DFT results

RPBE//rev-vdW-DF2 gives SiH2I2 adsorbed on Si-terminated NbSi2(10-12) precovered with 5.2 I per nm² (1.53 nm² cell) (remark: the same calculation in rev-vdW-DF2 missed its lab check on clean surfaces; the surface itself rearranges; an adsorbate has partly split; an adsorbed state may be short-lived; it may split as it lands; it binds differently on the clean surface) an E_ads − E_ads(clean surface), positive if weaker of 0.78 eV.
r2SCAN+rVV10//rev-vdW-DF2 gives H2 adsorbed on Al/Rh-terminated RhAl(110) precovered with 6.9 Cl per nm² (1.01 nm² cell) (remark: the same calculation in rev-vdW-DF2 missed its lab check on clean surfaces; it may split as it lands) an E_ads − E_ads(clean surface), positive if weaker of 0.35 eV.
optB88-vdW//rev-vdW-DF2 gives SiH2Cl2 adsorbed on Ni/Si-terminated NiSi(111) precovered with 7.8 Ni per nm² (1.16 nm² cell) (remark: the same calculation in rev-vdW-DF2 missed its lab check on clean surfaces; a pose with a barely broken bond is lower; an adsorbed state may be short-lived; it may split as it lands; it binds differently on the clean surface) an E_ads − E_ads(clean surface), positive if weaker of -1.22 eV.
rev-vdW-DF2 predicts that Si3H8 on the Co/Si-terminated (100) surface of CoSi at an initial Cl coverage of 8.5 atoms nm⁻² (slab area 1.17 × 10⁻¹⁴ cm² per cell) (remark: this method missed its lab check on clean surfaces; the surface itself rearranges; it may split as it lands; an adsorbate has partly split; an adsorbed state may be short-lived; it binds differently on the clean surface) has an E_ads − E_ads(clean surface), positive if weaker of 3.06 eV.
rev-vdW-DF2 gives AlH(CH3)2 adsorbed on Al-terminated RuAl(100) precovered with 2.5 (EtCp) per nm² (slab area 1.61 × 10⁻¹⁴ cm² per cell) (remark: this method missed its lab check on clean surfaces; the layer rearranges into a higher form than its reference, and a lower one may exist; the search may have missed a lower arrangement of the layer; the clean surface's cell may differ in width) an E_ads − E_ads(clean surface), positive if weaker of 0.77 eV.
optB88-vdW//rev-vdW-DF2 predicts that adsorbed SiH4 on Si-terminated Mo3Si(110) carrying 7.4 pre-adsorbed Br per nm² (slab area 1.35 × 10⁻¹⁴ cm² per cell) (remark: the same calculation in rev-vdW-DF2 missed its lab check on clean surfaces; it binds differently on the clean surface) has an E_ads − E_ads(clean surface), positive if weaker of 1.00 eV.
rev-vdW-DF2 gives CH3O(ads) on Ru(10-15) at a preadsorbed p-cymene coverage of 0.6 nm⁻² (1.69 nm² cell, cymene: p-cymene) (remark: this method missed its lab check on clean surfaces; the search may have missed a lower arrangement of the layer; the clean surface's cell may differ in width) an E_ads − E_ads(clean surface), positive if weaker of -0.03 eV.
r2SCAN+rVV10//rev-vdW-DF2 gives adsorbed Rh(CH2CHCH2)3 on Rh(211) with preadsorbed NH at 7.9 per nm² (slab area 1.78 × 10⁻¹⁴ cm² per cell) (remark: the same calculation in rev-vdW-DF2 missed its lab check on clean surfaces; an adsorbed state may be short-lived; it may split as it lands; the slab's lower magnetic state isn't used) an E_ads − E_ads(clean surface), positive if weaker of 2.75 eV.
optB88-vdW//rev-vdW-DF2 gives N(CH3)2-precovered (3.9 nm⁻²), Si-terminated TaSi2(10-12) with adsorbed TaI5 (slab area 1.53 × 10⁻¹⁴ cm² per cell) (remark: the same calculation in rev-vdW-DF2 missed its lab check on clean surfaces; an adsorbed state may be short-lived; it may split as it lands; it binds differently on the clean surface) an E_ads − E_ads(clean surface), positive if weaker of 1.50 eV.
rev-vdW-DF2 predicts that Ti(N(CH3)2)3Cp adsorbed on Si-terminated C54-TiSi2(111) precovered with 2.8 (Cp) per nm² (1.82 nm² cell) (remark: this method missed its lab check on clean surfaces; it binds differently on the clean surface) has an E_ads − E_ads(clean surface), positive if weaker of 0.55 eV.
optB88-vdW//rev-vdW-DF2 gives BH3 on B-precovered Ir(111) (21.3 B/nm²) (slab area 1.03 × 10⁻¹⁴ cm² per cell) (remark: the same calculation in rev-vdW-DF2 missed its lab check on clean surfaces; the surface itself rearranges; the layer rearranges into a higher form than its reference, and a lower one may exist; the search may have missed a lower arrangement of the layer) an E_ads − E_ads(clean surface), positive if weaker of 0.39 eV.
optB88-vdW//rev-vdW-DF2 gives C_ad on the Si-terminated tetragonal WSi2(112) slab already carrying Si adatoms at an areal density of 14.5 nm⁻² (slab area 1.24 × 10⁻¹⁴ cm² per cell) (remark: the same calculation in rev-vdW-DF2 missed its lab check on clean surfaces; the surface itself rearranges; the search may have missed a lower arrangement of the layer) an E_ads − E_ads(clean surface), positive if weaker of -1.31 eV.
rev-vdW-DF2 gives CH3 adsorbate on the Al-terminated θ-CuAl2(001) surface carrying 2.2 dmap nm⁻² (1.83 nm² cell, dmap: 1-dimethylamino-2-propoxide) (remark: this method missed its lab check on clean surfaces; the surface itself rearranges; the clean surface's cell may differ in width) an E_ads − E_ads(clean surface), positive if weaker of 0.09 eV.
r2SCAN+rVV10//rev-vdW-DF2 predicts that SiH2I2 adsorbed on Si-terminated MnP-type RhSi(011) (axes b < a < c) precovered with 4.4 PF3 per nm² (slab area 1.58 × 10⁻¹⁴ cm² per cell) (remark: the same calculation in rev-vdW-DF2 missed its lab check on clean surfaces; an adsorbed state may be short-lived; it may split as it lands; it binds differently on the clean surface) has an E_ads − E_ads(clean surface), positive if weaker of 0.41 eV.
rev-vdW-DF2 gives SiH3SiH2SiH2 on Ru/Si-terminated RuSi(110) (CsCl type) with 14.4 Si/nm² precoverage (slab area 0.97 × 10⁻¹⁴ cm² per cell) (remark: this method missed its lab check on clean surfaces; the surface itself rearranges; an adsorbate has partly split) an E_ads − E_ads(clean surface), positive if weaker of 2.75 eV.
rev-vdW-DF2 gives adsorbed Mo(CH2CHCH2)4 on Mo(110) with preadsorbed CH2CHCH2 at 2.9 per nm² (slab area 1.75 × 10⁻¹⁴ cm² per cell) (remark: this method missed its lab check on clean surfaces; the layer rearranges into a higher form than its reference, and a lower one may exist; the search may have missed a lower arrangement of the layer; it binds differently on the clean surface) an E_ads − E_ads(clean surface), positive if weaker of 1.43 eV.